First-principles data

| crystal | system | method | remark | result |
|---|---|---|---|---|
| vacuum-separated Hf<sub>0.5</sub>Zr<sub>0.5</sub>O<sub>2</sub> (111) slab containing 6 cation planes and constructed from the non-centrosymmetric orthorhombic structure (space group Pca2_1) | polar axis c, Hf and Zr in alternate planes, with 1 × (OH⁻ added on the positive face and H⁺ added on the negative face), doped with 2 Gd for Hf and 1 O vacancy per 45 Å² cell, dopants in the outermost cation layer at the polarization's positive face | PBEsol on r2SCAN+rVV10 geometries | not checked against measurements; includes a lasting rearrangement of the host | solution energy (taking up bixbyite Gd2O3 and giving off monoclinic HfO2) -0.896 eV per Gd |
| freestanding (001)-oriented antipolar Pbca HfO<sub>2</sub> thin film with a thickness of 6 cation layers | indices referred to a 10.0 × 5.2 × 5.0 Å cell, clean surfaces, 2 Gd substituting for Hf and 1 O vacancy per 52 Å² surface cell, dopants in the second cation layer from the surface | one-shot HSE06 on r2SCAN+rVV10 orbitals and geometries | not checked against measurements; includes a move of the O vacancy to the surface | solution energy (taking up bixbyite Gd2O3 and giving off monoclinic HfO2) -0.066 eV per Gd |
| substrate-free cubic CeO<sub>2</sub> film (Fm-3m fluorite phase, (111) orientation, 6 cation layers) | 1×2 cell, bare faces, 2 gadolinium in place of cerium and 1 oxygen vacancy per 102 Å² cell, dopants in the middle layers | r2SCAN on r2SCAN+rVV10 geometries | not checked against measurements | solution energy (taking up bixbyite Gd2O3 and giving off fluorite CeO2) 0.280 eV per Gd; magnitude of the change on doping in the vacuum-level step 0.11 eV |